Computed values

decomposition of adsorbed CCH₂OH to adsorbed CH₂C and adsorbed OH on the Co(0001) surface / RPBE//rev-vdW-DF2 (remark: not checked against measurements) / ΔE of reaction with adsorbates at infinite separation: -0.46 eV
first transition state in the aqueous cleavage of the Si-Si bond of SiH2(SiH3)-SiH3 (a cluster model of silicon) by OH⁻ with N(CH3)4⁺, 3 further explicit waters, etchant at 1 mol/L, its parts already together, associative path; at this point: Si-O forms / ωB97M-V/SMD//B3LYP-D4 / WBI(Si–Si_leaving): 0.99 / IAO-derived charge of the silicon center: 0.29 e / IAO atomic charge on the departing Si atom: 0.37 e / WBI(Si–O, forming): 0.19
Si(100)-(2×1), with one H on each dimer atom, reaction Si-H* + Ru(EtCp)(dmpd) → Si-Ru(EtCp)* + Hdmpd (Ru(EtCp)(dmpd) = (2,4-dimethylpentadienyl)(ethylcyclopentadienyl)ruthenium), 1.18 nm² cell, gas at 10 Pa / transition-state theory on optB88-vdW//r²SCAN+rVV10 (remark: r2SCAN+rVV10 missed its lab check on sticking probabilities; crowded by its periodic images) / Arrhenius E_a of the reaction from the adsorbed state at 250 °C: 1.45 eV / log10 of the surface reaction rate constant relative to the adsorbed state, k in s⁻¹, T = 250 °C: -0.7 / log10 of the back-reaction rate constant in s⁻¹ at 250 °C: 1.5 / log10 of the reactive sticking coefficient at 250 °C: -11.1
amorphous InGaZnO4, metal with a share of the trapped electrons at interstitial H (charge -1; with two electrons trapped on metals) / r²SCAN ΔSCF (remark: not checked against measurements; a learned potential made the glass; without the cell's charged background, about 0.2 eV higher per unit of positive charge; some sites may ionize in a larger cell; some sites include a lasting rearrangement of the glass; most sites are probably less stable than at charge +1) / mean shift in Ga 2p core-electron binding energy (ΔCEBE) across 18 sites where the atom is gallium, measured from that element's average in the defect-free film: -0.53 eV / lower end of the range of Ga 2p binding-energy shifts ΔE_b at 18 Ga sites (zero at the Ga mean of the film without defects): -1.03 eV / Ga 2p core-level binding energy shift relative to the Ga average in the defect-free film (maximum over 18 sites where the atom is Ga): -0.14 eV
wurtzite AlN with Ca on 12.5% of the cation sites and Zr on 12.5% of the cation sites, stress-free, one quasi-random Al36Ca6Zr6N48 cell, lowest unconstrained path found for polarization reversal in 48 formula units / HSE06 on r²SCAN+rVV10 geometries / calculated electronic band gap (at the transition state): 3.2 eV
single Mo adatom on Ta(110) with 0.25 ML Ag substituted into the top layer / transition-state theory on PBEsol with r²SCAN+rVV10's prefactor (remark: not checked against measurements; the added element's arrangement is assumed; the prefactor is assumed, and may be tenfold off) / rate per path of the adatom exchange mechanism with a surface-layer atom at 25 °C: 5.5 s⁻¹ / rate per path of the adatom exchange mechanism with a surface-layer atom at 100 °C: 1500 s⁻¹ / rate per path of the adatom exchange mechanism with a surface-layer atom at 250 °C: 870000 s⁻¹ / rate per path of the adatom exchange mechanism with a surface-layer atom at 400 °C: 3e+07 s⁻¹
adsorbed H₂ on θ-phase TaN(0001) with every next-layer N site taken by NH, coverage 1.12 per nm², intact / r²SCAN+rVV10 (remark: not checked against measurements; an idealized termination) / adsorption energy E_ads (negative = exothermic): -0.06 eV
the reaction CCN* → C2* + N* on Al/Ni-terminated NiAl(110) / harmonic transition-state theory on optB88-vdW//rev-vdW-DF2 (remark: the same calculation in rev-vdW-DF2 missed its lab check on barriers) / log10(k_f/s⁻¹) at 200 °C: -8.2 / log10(k_f/s⁻¹) at 300 °C: -4.7 / log10(k_f/s⁻¹) at 400 °C: -2.2 / log10 of the backward rate constant in site⁻¹ s⁻¹ at 300 °C and unit coverages: -6.6